Calculations on a (100) film of Mg2LaZn2 (about 9 Å thick (on the ordered crystal's own axes), with Sc for the outermost La) with PBEsol yield a workfunction of 3.61 eV.